First-principles data

crystal & space group & system & theory & remark & result \\
\hline
GeMoPt & I4mm, #107 & - & GGA-PBE & doubtful & density of states within about 0.2 eV of the Fermi level 0.202 states/eV per atom \\
LiNiSeTe & R3m & at 12 GPa & AM05 & - & density of states within about 0.2 eV of the Fermi level 0.454 states/eV per atom; mean Fermi velocity 4.885 10⁵ m/s \\
MnS & P6₃/mmc, #194 & at 10 GPa & GGA-PBE & doubtful & density of states within about 0.2 eV of the Fermi level 0.359 states/eV per atom \\
Nb₂W₅ & C2/m, #12 & -1.5% biaxial strain in the (010) plane & GGA-PBEsol & - & density of states within about 0.2 eV of the Fermi level 0.426 states/eV per atom; energy relative to the unstrained cell 11.49 meV/atom; mean in-plane stress, positive in tension -7.541 GPa \\
C₂PbSi & Pmm2, #25 & at 1.5 GPa & LDA & - & density of states within about 0.2 eV of the Fermi level 0.292 states/eV per atom; mean Fermi velocity 8.047 10⁵ m/s \\
CoMoNbRu & Pmmm, #47 & +0.5% biaxial strain in the (100) plane & r²SCAN & - & density of states within about 0.2 eV of the Fermi level 0.991 states/eV per atom; mean Fermi velocity 4.733 10⁵ m/s \\
Ti4NbN5 & C2/m & - & WC & - & density of states within about 0.2 eV of the Fermi level 0.429 states/eV per atom \\
AgAl & R3̄m, #166 & -1.2% biaxial strain in the (0001) plane & rSCAN & - & density of states within about 0.2 eV of the Fermi level 0.285 states/eV per atom; mean Fermi velocity 10.30 10⁵ m/s \\
FeMn₃Si₄ & R3, #146 & +1% uniaxial strain along [0001] & GGA-PBE & - & density of states within about 0.2 eV of the Fermi level 0.720 states/eV per atom; spin polarisation near the Fermi level -53.04 %; largest spin moment on one atom 0.896 μB; energy relative to the unstrained cell 1.178 meV/atom; uniaxial stress, positive in tension 3.351 GPa \\
L12 Al₃Y & - & - & GGA-PBEsol & - & density of states within about 0.2 eV of the Fermi level 0.317 states/eV per atom; mean Fermi velocity 7.772 10⁵ m/s \\
ordered Hf₀.₄Ti₀.₆N & C2/m, #12 & +1.5% uniaxial strain along [001] & rSCAN & - & density of states within about 0.2 eV of the Fermi level 0.381 states/eV per atom \\
HfN₄Ta₃ & R3̄m, #166 & at 2 GPa & GGA-PBEsol & - & density of states within about 0.2 eV of the Fermi level 0.395 states/eV per atom \\
HfN & Fm3̄m, #225 & on the lattice of NbN & GGA-PBEsol & - & density of states within about 0.2 eV of the Fermi level 0.274 states/eV per atom \\
NiPtSe₂ & R3m, #160 & on the lattice of PtNiTe2 & LDA & - & density of states within about 0.2 eV of the Fermi level 0.639 states/eV per atom; mean Fermi velocity 4.207 10⁵ m/s \\
antifluorite PRh₂ & - & - & LDA (VWN) & - & density of states within about 0.2 eV of the Fermi level 0.317 states/eV per atom; mean Fermi velocity 8.612 10⁵ m/s \\
CrCo2Al & Fm-3m & +0.5% biaxial strain in the (111) plane & GGA-PBEsol & - & density of states within about 0.2 eV of the Fermi level 0.972 states/eV per atom; mean Fermi velocity 1.268 10⁵ m/s; spin polarisation near the Fermi level 99.45 %; largest spin moment on one atom 1.500 μB; energy relative to the unstrained cell 0.809 meV/atom; mean in-plane stress, positive in tension 2.355 GPa \\
PbSiTi₂ & Pmn2₁, #31 & on the lattice of Zr2PbSi & GGA-PBE & - & density of states within about 0.2 eV of the Fermi level 0.718 states/eV per atom \\
MoRu & P-6m2 & +1.6% biaxial strain in the (0001) plane & LDA & - & density of states within about 0.2 eV of the Fermi level 0.985 states/eV per atom; mean Fermi velocity 4.778 10⁵ m/s; energy relative to the unstrained cell 13.58 meV/atom; mean in-plane stress, positive in tension 8.915 GPa \\
C₅Hf₃Nb₂ & I4/mmm, #139 & - & GGA-PBE & - & density of states within about 0.2 eV of the Fermi level 0.277 states/eV per atom \\
HgZnAl6 & P4/mmm & +1.2% biaxial strain in the (110) plane & r²SCAN & - & density of states within about 0.2 eV of the Fermi level 0.337 states/eV per atom; mean in-plane stress, positive in tension 1.592 GPa \\
B2 AuMg & - & +3.6% uniaxial strain along [001] & SCAN & - & density of states within about 0.2 eV of the Fermi level 0.264 states/eV per atom; mean Fermi velocity 14.27 10⁵ m/s; uniaxial stress, positive in tension 1.669 GPa \\
cubic perovskite BaMoO₃ & - & +2% biaxial strain in the (110) plane & GGA-PBEsol & - & density of states within about 0.2 eV of the Fermi level 0.379 states/eV per atom; energy relative to the unstrained cell 9.276 meV/atom; mean in-plane stress, positive in tension 6.045 GPa \\
C₃Ge₄Si & P3m1, #156 & - & GFN1-xTB (tight binding) & - & density of states within about 0.2 eV of the Fermi level 0.345 states/eV per atom \\
NbSi₂ & I4/mmm, #139 & on the lattice of WSi2 & r²SCAN & - & density of states within about 0.2 eV of the Fermi level 0.288 states/eV per atom; mean Fermi velocity 7.371 10⁵ m/s \\